Simulation summary

| Crystal | System | Method | Remark | log10 k_fwd (s⁻¹) at 200 °C | log10 k_fwd (s⁻¹) at 300 °C | log10 k_fwd (s⁻¹) at 400 °C | log10 of the unblocked reaction probability per gas-surface encounter at 300 °C (no blocking by the layer) |
|---|---|---|---|---|---|---|---|
| reaction Ru(CH2CHCHCH2)(PhEt)* → Ru(PhEt)* + CH2CHCHCH2* on Ru(0001) precovered with 7.5 NH per nm² | 1.59 nm² cell, PhEt: ethylbenzene | harmonic transition-state theory on rev-vdW-DF2 | this method missed its lab check on clean surfaces' barriers; a lower path may have been missed; only an estimate, as no saddle converged; may be too fast, as any rise to the separated fragments isn't counted | 0.0 | 2.8 | 4.8 | -6.9 |